Simulation summary

Pd1 Po1 Sb1 (space group #198) | PBE with spin-orbit coupling | mean spin splitting at the Fermi level in PBE: 94 meV
As1 Ga3 In1 P3 (space group #8) | r2SCAN+rVV10 | density: 4.66 g/cm³ | energy above competing phases: 49 meV/atom | cohesive energy: 3.61 eV/atom
Lu1 Tl1 (space group #221) | anisotropic Eliashberg theory in PBEsol | superconducting temperature by anisotropic Eliashberg theory: 0.8 K
Zr2InC MAX phase (space group #194) | r2SCAN+rVV10 | density: 7.04 g/cm³ | energy above competing phases: -32 meV/atom | cohesive energy: 6.43 eV/atom | states at Fermi level: 0.26 per eV per atom [experiment: density = 7.1 g/cm³]
rucklidgeite (PbBi2Te4) (space group #166) | r2SCAN+rVV10 | static permittivity: 88.7
Mo2O6·H2O (space group P-1) | r2SCAN+rVV10 | density: 4.25 g/cm³ | energy above competing phases: 0 meV/atom | cohesive energy: 5.15 eV/atom
layered Li2MnO3 (space group C2/m) | r2SCAN+U | density: 3.93 g/cm³ | energy above competing phases: -82 meV/atom [experiment: density = 3.9 g/cm³ (monoclinic)]
TbZnAsO (space group P4/nmm) | PBEsol, harmonic | lowest optical phonon at Γ (negative if imaginary) by PBEsol: 54 cm⁻¹ | highest phonon at Γ without the LO shift by PBEsol: 507 cm⁻¹ | lowest phonon among the waves that double the cell (negative if imaginary) by PBEsol: 29 cm⁻¹ | most imaginary phonon (negative, or 0 if there is none) by PBEsol: 0 cm⁻¹ | highest phonon by PBEsol: 572 cm⁻¹ | mean phonon frequency by PBEsol: 209 cm⁻¹
Pt3SeSBr2 (space group Imm2) | r²SCAN | energy of formation: -0.41 eV per atom
Mg(ClO2)2 (magnesium chlorite) (space group #14) | r2SCAN+rVV10 | volume: 13.7 Å³ per atom
Hg3BrF5 (space group Cm) | r2SCAN+D4 | volume: 16.9 Å³ per atom
Sr3Sn2GeTe6 (space group Pm) | rev-vdW-DF2 | density: 5.33 g/cm³ | energy above competing phases: 38 meV/atom